Calculated properties

crystal	symmetry	functional	result
AuBa<sub>6</sub>In	R-3	DFT-r2SCAN	closest Ba–Au contact distance 3.29 Å; closest Ba–In contact distance 3.50 Å
S<sub>3</sub>ScSr<sub>2</sub>	P-3m1	DFT-r2SCAN	shear modulus G 44.1 GPa; Young's modulus 108 GPa; Poisson's ratio ν 0.23; ρ<sub>calc</sub> 3.72 g/cc; bulk modulus (K) 66.5 GPa; A^U 0.67
CrSe<sub>4</sub>Ta	P2/m	r²SCAN+rVV10	volume scaling exponent of the magnetic moment 0.18; bulk modulus (K) 29.8 GPa
Hf<sub>4</sub>Ru<sub>3</sub>Zn	Pmmm	DFT-r2SCAN	electronic density of states at the Fermi level N(E<sub>F</sub>) 0.22 per eV per atom
BaCl<sub>8</sub>PbSr<sub>2</sub>	Pmmm	r²SCAN+rVV10	electron DOS effective mass 2.3 m₀; CB effective density of states at room temperature 8.8e+19 cm^-3; energy difference between the first and second conduction bands 0.22 eV; hole effective mass m<sub>h</sub>* 2.4 m₀; density-of-states mass m<sub>d</sub>* for holes 3.9 m₀; N<sub>v</sub> at room temperature 2e+20 cm^-3
C<sub>22</sub>H<sub>36</sub>F<sub>8</sub>I<sub>2</sub>N<sub>2</sub>O<sub>2</sub>	P-1	DFT-HSE06	maximum absolute site-projected moment within N spheres 0.25 μB; maximum absolute site-projected moment within O spheres 0.23 μB
BaFe2Se4	I4/m	DFT-HSE06	theoretical E<sub>g</sub> 1.88 eV
Au<sub>6</sub>HfPd<sub>2</sub>	C2/m	DFT-r2SCAN	per-atom electron population of the occupied Hf(5d) states 2.9; band center ε_5d − E<sub>F</sub> of occupied Hf states -3.72 eV; per-atom electron population of the occupied Pd(4d) states 9.3; band center ε_4d − E<sub>F</sub> of occupied Pd states -2.98 eV; per-atom electron population of the occupied Au(5d) states 9.7; band center ε_5d − E<sub>F</sub> of occupied Au states -4.72 eV
HfRh<sub>2</sub>Sc	P4/mmm	DFT-r2SCAN	orbital-resolved DOS at E<sub>F</sub> for Sc 3d (eV⁻¹ per Sc atom) 0.41; orbital-resolved DOS at E<sub>F</sub> for Hf 5d (eV⁻¹ per Hf atom) 0.66; orbital-resolved DOS at E<sub>F</sub> for Rh 4d (eV⁻¹ per Rh atom) 0.54
Au<sub>2</sub>Fe<sub>3</sub>	I4/mmm	DFT-r2SCAN	volume scaling exponent of the magnetic moment 0.42; bulk modulus (K) 159 GPa
CrF<sub>6</sub>W	R-3	r²SCAN+U	T<sub>C</sub> 25 K; T<sub>ord</sub> (mean field) 32 K; Weiss temperature -19 K; total magnon bandwidth W<sub>mag</sub> 6.2 meV
BaCoF<sub>6</sub>Zn	C2/c	r²SCAN+U	per-atom electron population of the occupied Ba(5p) states 6.0; occupied Ba 5p band center relative to the valence band maximum -10.77 eV; per-atom electron population of the occupied Zn(3d) states 10; occupied Zn 3d band center relative to the valence band maximum -4.12 eV; per-atom electron population of the occupied Co(3d) states 7.1; occupied Co 3d band center relative to the valence band maximum -2.08 eV
CInSc<sub>2</sub>Y	P4/mmm	DFT-r2SCAN	α<sub>s</sub> (opaque sample) 53 %; daylight transmittance of a 10 nm film 21 %; hyperbolic spectral bandwidth Δ(ħω) 0.00 eV; mean interband ε″ (800–2500 nm) 16
AmLi<sub>4</sub>Sb<sub>2</sub>	R-3m	DFT-r2SCAN	worst-axis resistivity scaling figure of merit ρ<sub>0</sub> × λ 164 ×10⁻¹⁶ Ω m²; transport spin polarization 100 %
AuIn<sub>4</sub>Sr<sub>5</sub>	P4/mmm	DFT-r2SCAN	free-carrier plasma energy without interband screening 4.94 eV; unscreened plasma energy (minimum over polarisation directions) 4.40 eV; lowest bulk plasmon energy 10.14 eV; Q<sub>LSP</sub> (−ε′/ε″) at 633 nm 0.85; α<sub>s</sub> (opaque sample) 33 %; daylight transmittance of a 10 nm film 43 %
Ba<sub>3</sub>InPd	C2/m	DFT-r2SCAN	worst-axis resistivity scaling figure of merit ρ<sub>0</sub> × λ 91.2 ×10⁻¹⁶ Ω m²; transport spin polarization -4 %
AlCo<sub>2</sub>Cu<sub>2</sub>GaTi<sub>2</sub>	P-4m2	DFT-r2SCAN	volume scaling exponent of the magnetic moment 1.51; bulk modulus (K) 155 GPa
AgAu<sub>3</sub>Zn	P-1	DFT-r2SCAN	density of states at the Fermi level with spin-orbit coupling 0.26 per eV per atom
Cs<sub>2</sub>O<sub>9</sub>V<sub>4</sub>	P4<sub>2</sub>/m	r²SCAN+U	slope of E<sub>g</sub> versus pressure -1.0 meV/GPa; theoretical dE_g/d ln V 0.04 eV; theoretical rate of change of the minimum vertical gap with the natural logarithm of volume 0.04 eV; volume scaling exponent of the magnetic moment 0.11; bulk modulus (K) 41.5 GPa
H<sub>2</sub>Te	P2<sub>1</sub>/m	r²SCAN+rVV10	orbital-resolved DOS at E<sub>F</sub> for H 1s (eV⁻¹ per H atom) 0.001; orbital-resolved DOS at E<sub>F</sub> for Te 5s (eV⁻¹ per Te atom) 0.026; orbital-resolved DOS at E<sub>F</sub> for Te 5p (eV⁻¹ per Te atom) 0.37
TiNb2	I4/mmm	DFT-r2SCAN	free-carrier plasma energy without interband screening 6.15 eV; unscreened plasma energy (minimum over polarisation directions) 4.96 eV; lowest bulk plasmon energy 10.60 eV; Q<sub>LSP</sub> (−ε′/ε″) at 633 nm 0.40; α<sub>s</sub> (opaque sample) 32 %; daylight transmittance of a 10 nm film 25 %
Cs<sub>2</sub>HgS<sub>8</sub>Sn<sub>3</sub>	P2<sub>1</sub>2<sub>1</sub>2<sub>1</sub>	r²SCAN+rVV10	average atomic basin volume of cesium from Bader analysis 39.5 Å^3; average atomic basin volume of mercury from Bader analysis 24.7 Å^3; average atomic basin volume of tin from Bader analysis 18.1 Å^3; average atomic basin volume of sulfur from Bader analysis 32.8 Å^3
Co<sub>2</sub>MnNZn	P4/mmm	DFT-r2SCAN	volume-normalized absorption cross section of a small nanosphere in water (400–700 nm) 16 μm²/μm³; volume-normalized absorption cross section of a small nanosphere in water (700–1350 nm) 6.1 μm²/μm³
Ag<sub>3</sub>AuCa<sub>2</sub>	Cm	DFT-r2SCAN	theoretical E<sub>g</sub> 0.00 eV